Calculated properties

baddeleyite-type HfO2, hydrogen–magnesium defect pair (H_i–Mg_Hf), charge -1, C1 symmetry, local vibrational mode: the highest of 3, mainly a stretch of O-H by PBEsol at r2SCAN's lattice (remark: rough, as the stretch pulls hard on its neighbours) => harmonic wavenumber 2779 cm-1
H–Si(100)(2×1) with one Si–H bond per dimer atom, band of the bend of SiH bonded to three Si (mixed with the symmetric Si-C stretch of CH3 bonded to Si; 3 modes per cell) at the reacting site after the step Si-H* + SiMe3Cl → Si-SiMe3* + HCl, supercell cross-section 1.2 nm² by rev-vdW-DF2 (remark: the product may have lower forms) => harmonic wavenumber (intensity-weighted mean) 586 cm-1
β-Si3N4(0001) with 6.0 NH2 and 6.0 NH per nm², band of the C-H stretch of CH3 bonded to N (mixed with the symmetric C-H stretch of CH3 bonded to N; the 3rd highest in wavenumber of 3 such; 2 modes per cell) at the reacting site after the step N-H* + Hf(NMe2)4 → N-Hf(NMe2)3* + HNMe2, 1.5 nm² cell by PBEsol (remark: such values missed their lab check in r2SCAN+rVV10; the product may have lower forms) => harmonic wavenumber (intensity-weighted mean) 2820 cm-1
hydroxylated α-Al2O3(0001), with 15.3 bridging OH per nm², band of the bend of OH bonded to two Al and Mo (mixed with the bend of OH bonded to two Al; the 4th highest in wavenumber of 4 such; one mode per cell) at the reacting site after the step O-H* + MoOCl4 → O-MoOCl3* + HCl, 1.4 nm² cell by PBEsol (remark: such values missed their lab check in r2SCAN+rVV10; the product may have lower forms; less sure, as it couples to atoms that were held) => harmonic wavenumber 794 cm-1